crystal	space group	case	functional	remark	result
the reaction Mo(PhEt)2* → Mo(cyclo[C(CHCH3)CHCHCHCHCH])(PhEt)* + H* on Mo(110) precovered with 4.6 NH per nm²	-	1.75 nm² cell, PhEt: ethylbenzene	harmonic transition-state theory on optB88-vdW//rev-vdW-DF2	the same calculation in rev-vdW-DF2 missed its lab check on clean surfaces' barriers; the barrier may be far too high, as the path may not begin at the reactant's lowest pose; may be too fast, as any rise to the separated fragments isn't counted	log10 of the forward rate constant in s⁻¹ (200 °C) 9.5; log10 of the forward rate constant in s⁻¹ (300 °C) 10.2; log10 of the forward rate constant in s⁻¹ (400 °C) 10.7
gas-phase oxidative addition Ir(EtCp)(CO) + SiH2Cl2 → Ir(SiH2Cl)(EtCp)Cl(CO)	-	-	ωB97M-V//ωB97X-D3(BJ)	this method missed its lab check on activation energies; a lower saddle may exist; strong spin-orbit coupling is left out	activation enthalpy at 298 K (from separated reactants, triplet path) 13.3 kJ/mol
H2O* dissociation into OH* + H* on the Ir(211) surface at an acac coverage of 1.6 nm⁻²	-	1.82 nm² cell, acac: acetylacetonate	optB88-vdW//rev-vdW-DF2	the same calculation in rev-vdW-DF2 missed its lab check on clean surfaces' barriers; the layer has a lower arrangement that the search missed; counts from the reactant's rearranged layer; the top may be too high, as its layer is in a higher form than the reactant's; the search may have missed a lower arrangement of the layer; the clean surface's cell may differ in width	energy of the transition state less that on the clean surface, both relative to the gas 0.04 eV
amorphous In-Ga-Zn oxide (In:Ga:Zn = 2:3:1)	-	Ga atom (bonded to 6 O at 1.92 to 2.26 Å), defect-free, quenched sample 4	r2SCAN meta-GGA	such values missed their lab check; a learned potential made the glass; the sign means little, as η is near 1	quadrupole coupling C_Q of ⁷¹Ga -11.6 MHz; field-gradient asymmetry η 0.96
breaking of the silicon-silicon bond in Si(SiH3)(OH)2-SiH3 (a molecular model of silicon) by the HF2⁻ ion in water	-	etchant 1 mol dm⁻³, 1 additional explicit solvent water, associative mechanism	r2SCAN-D4/SMD//B3LYP-D4	this method missed its lab check; with so few waters the barrier may be far off	Gibbs energy barrier at 25 °C (largest rise from the reactants or any minimum reached first) 54.8 kJ/mol; log10 of the Eyring rate per bond in s⁻¹ (25 °C, 1 mol/L of etchant) 3.2
bare Nb(110)	-	ordered monolayer of the phosphonic acid C18H39O3P (R-PO(OH)2 → RPO3H* + ½ H2, R = octadecyl), 3.72 molecules per nm², 2 per cell	r2SCAN+rVV10 on rev-vdW-DF2 geometries	this kind of calculation missed its lab check; such changes were mostly too negative	change in work function on coating -2.16 eV
HfO2	Pca21	Si on Hf's site next to a vacancy of O, charge -3, spin 1/2, on the O site with 3 Hf at a mean 2.10 Å, about C1 symmetry, nucleus: Hf with 6 O at 2.08 to 2.76 Å and 1 Si at 2.59 Å, 2.59 Å from the atom with the most spin	HSE06 hybrid DFT	hardly checked against measurements for such a metal; the electron may be partly the host's own; the orbital term is left out, and may be large; the isotropic part lacks core polarization	isotropic ¹⁷⁷Hf hyperfine coupling a -35.0 MHz; axial ¹⁷⁷Hf hyperfine coupling b (A∥ = a + 2b) -5.26 MHz
reduced-density amorphous InGaZnO4 (ρ = 4.75 g cm⁻³)	-	nearest metal to an H on metal at an O vacancy holding two H (charge 0)	HSE06 on r2SCAN geometries	such values missed their lab check; a learned potential made the glass; some sites include a lasting rearrangement of the glass	size of the quadrupole coupling C_Q of ⁶⁷Zn (mean over 6 sites where that is Zn) 21.0 MHz; size of the quadrupole coupling C_Q of ⁶⁷Zn (lowest of 6 sites where that is Zn) 8.8 MHz; size of the quadrupole coupling C_Q of ⁶⁷Zn (highest of 6 sites where that is Zn) 31.3 MHz; scatter (1σ) of the size of the quadrupole coupling C_Q of ⁶⁷Zn (over 6 sites where that is Zn) 8.2 MHz; size of the quadrupole coupling C_Q of ⁷¹Ga (mean over 8 sites where that is Ga) 20.1 MHz; size of the quadrupole coupling C_Q of ⁷¹Ga (lowest of 8 sites where that is Ga) 5.4 MHz